compound, symmetry, system, method, remark, substitution energy [eV]
Pd₂Sn₃, P6₃/mmc, "point defect In_{Pd}, 1 in 12", DFT (r2SCAN), doubtful, 1.54
Cd₅ZnS₅Te, P3m1, "point defect Hg_{Cd} (site 3 of 5), 1 in 20", BEEF-vdW, doubtful: it includes the strain energy of another functional's geometry, 1.30
MoCu3Te4, P-43m, "P substituting for Te, 1 in 16", DFT (r2SCAN), -, -0.47
Ge₂As₂Te₅, P3̄m1, "point defect Sb_{Ge}, 1 in 8", MS0, doubtful: it includes the strain energy of another functional's geometry, 0.46
Zr4Ni7Ge6, Im-3m, "Ga substituting for Ge, 1 in 12", PET-OMat-S (machine-learned potential), -, 0.13
Ba₂CdPoO₆, Fm3̄m, "point defect Cl_{O}, 1 in 24", DFT (r2SCAN), doubtful, 1.42
W₃RhB₃, Cmcm, "point defect C_{B} (next to 2 B), 1 in 18", DFT (PBEsol), -, 2.35
V3Al, Pm-3n, "Pd substituting for Al, 1 in 8", DFT (r2SCAN), doubtful, -0.11
HfNbO₄, P4̄2₁m, "point defect P_{O} (next to 2 Hf and 1 Nb), 1 in 16", DFT (r2SCAN), doubtful, 6.30
AsNbO₄, P1̄, "point defect Ni_{As}, 1 in 6", r2SCAN+rVV10, doubtful: this method may have relaxed the cell to another structure than the given one, 2.30
CuBS₂, I4̄2d, "point defect Rh_{Cu}, 1 in 8", r2SCAN+D3(BJ), -, 1.48
RhBiS2, R-3m, "O substituting for S, 1 in 14", optPBE-vdW, -, -0.40
Mg2CuGa8, Cmmm, "Cd substituting for Ga (site 1 of 3), 1 in 24", DFT (r2SCAN), -, 0.07
chalcopyrite MgSiP2, I-42d, "Y substituting for Mg, 1 in 10", DFT (r2SCAN), -, 0.36
SrPb₃S₄, Cmmm, "point defect Sb_{S} (next to 5 Pb and 1 Sr), 1 in 16", vdW-DF2, doubtful: it includes the strain energy of another functional's geometry, 2.97
Ti₂Mo₂S₇Te, P3m1, "point defect Zr_{Ti} (3-fold site), 1 in 8", DFT (r2SCAN), doubtful: it includes the strain energy of another functional's geometry, -0.11
Hg₅SSeTe₃, Cm, "point defect Cl_{Te} (site 3 of 3), 1 in 9", DFT (r2SCAN), doubtful: it includes the strain energy of another functional's geometry, -0.50
LaCu₆In₆, C2/m, "point defect Sn_{In} (site 2 of 3), 1 in 12", r2SCAN+rVV10, -, 0.25
MgZnSe₂, Cm, "point defect Cd_{Zn} (site 1 of 4), 1 in 8", hybrid DFT (HSE06), -, 0.26
Cr₂Rh₉Co, P4/mmm, "point defect Ni_{Co}, 1 in 4", MACE-MPA-0 (machine-learned potential), -, -0.10
Fe₄AlSi₃, P4/mmm, "point defect Sn_{Al}, 1 in 4", DFT (r2SCAN), -, 3.01
Sr₂Pd, I4/mmm, "point defect Au_{Pd}, 1 in 9", SOGGA, doubtful: it includes the strain energy of another functional's geometry, -0.37
Ga₄Al₄TeSe₇, P3m1, "point defect Hg_{Ga} (site 2 of 4), 1 in 16", TM, doubtful: it includes the strain energy of another functional's geometry, 1.43
GeAsSe, -, "point defect Te_{As} in a sheet, 1 in 12", DFT (LDA), doubtful: it includes the strain energy of another functional's geometry, 0.52